Crystal; Symmetry; Theory; Remark; Formation enthalpy [eV per atom]; experimental value
Al2S3; Cc; DFT-HSE06; -; -1.20; Al2S3 (P61): formation enthalpy = -172.9 kcal/mol (298 K, combustion microbomb calorimetry)
trigonal Mo3S5Se; P3m1; DFT (LDA); -; -1.04; -
orthorhombic Ga4CO4; Cmc21; DFT (LDA); -; -1.49; -
trigonal Ga2Al2AsBi3; P3m1; rev-vdW-DF2; doubtful: it includes the strain energy of another functional's geometry; 0.03; -
orthorhombic CsAuPbTe2; Cmme; r2SCAN+D3(BJ); doubtful: it includes the strain energy of another functional's geometry; -0.58; -
SnCd2ZnO4; Imma; DFT-PBEsol; -; -1.02; -
cubic Mg2ScZn; F-43m; DFT-r2SCAN; -; -0.15; -
Mg9InSi2; P4/mmm; DFT-PBEsol; -; -0.04; -
trigonal NaLiZnTe2; P3m1; SevenNet-l3i5 (machine-learned potential); -; -0.79; -
rhombohedral Ni2Ag3; R-3m; rVV10; doubtful: it includes the strain energy of another functional's geometry; 0.24; -
monoclinic Ti3C2; C2/m; PET-MAD-S 1.6 (machine-learned potential); -; -0.95; -
RhAl3; Pm-3n; SevenNet-0 (machine-learned potential); -; -0.57; -